crystal  functional  remark  Schottky barrier to the conduction band [eV]  Schottky barrier to the valence band [eV]
Hf2Pd on 4H-SiC(0001)  r²SCAN with HSE06 band edges  this method failed its lab check  0.89  2.25